DFT results

[TASK on r2SCAN geometries] oxygen-doped AlAs (F-43m) with a dopant concentration of 6.8×10²⁰ atoms/cm³ (3.12% of the arsenic replaced), without spin-orbit coupling, r2SCAN cell size and shape kept as before doping, periodically spaced neutral dopants, local point group 3m (remark: not checked against measurements): calculated average majority-spin in-gap impurity band energy relative to the VBM = 1.15 eV, calculated energy of the in-gap impurity band bottom in the majority-spin channel with respect to the valence band edge = 0.98 eV, calculated top of the majority-spin in-gap impurity band relative to the VBM = 1.19 eV, electron occupancy of the in-gap impurity band in the majority-spin channel = 100 %, O-projected weight of the in-gap impurity band (majority spin) = 12 %, weight of the majority-spin in-gap impurity band on the neighbors of O = 36 %